DFT results

amorphous Ga-Zn oxide (Ga:Zn = 1:2), Ga atom (with a share of the trapped electrons; neighbours O at 1.82, 1.96 and 1.97 Å; nearest metal Ga at 2.42 Å; 1.64 Å from the defect) at an O vacancy (charge 0; the missing O was bonded to 2 Ga and 2 Zn; nearest metals Ga at 1.6 Å, Ga at 1.7 Å, Zn at 2.6 Å, Zn at 2.8 Å and Zn at 3.3 Å) / r2SCAN (remark: a learned potential made the glass; includes a lasting rearrangement of the glass) / increase in s-electron count within the atomic sphere relative to the same atom without the defect: 0.08
InGaZnO4 in the amorphous state, In atom (with a share of the trapped electrons; neighbours O at 2.13, 2.16, 2.26, 2.34 and 2.47 Å; nearest metal In at 2.96 Å; 3.86 Å from the defect) at an O vacancy holding one H (charge -1; as H on metal; the missing O was bonded to 3 In; nearest metals In at 1.9 Å, In at 2.0 Å, In at 2.2 Å, Zn at 3.0 Å and In at 3.1 Å) / r2SCAN (remark: a learned potential made the glass; it may ionize in a larger cell; metals trap two of the electrons, and in HSE06 such forms are almost never as stable as charge +1) / increase in s-electron count within the atomic sphere relative to the same atom without the defect: 0.06